Calculated properties

AM05 predicts that Ca1 Cu4 Li1 (space group #65) has an E<sub>form</sub> of -0.02 eV/atom.